Simulation summary

Compound, Space group, Case, Method, Valence band maximum below the vacuum level [eV]
stibnite Sb2S3, Pnma, "sheet, 1 layer", HSE06@PBE, 5.81
(101) tetragonal Ca3W2N6 surface, "I4/mmm, #139", 3.8 Å thick layer, r2SCAN+SOC, 4.80